Simulation summary

## GaIn₂Cu₃ in P6/mmm, #191
DFT-PBEsol results
atomic volume: 17.1 Å^3/atom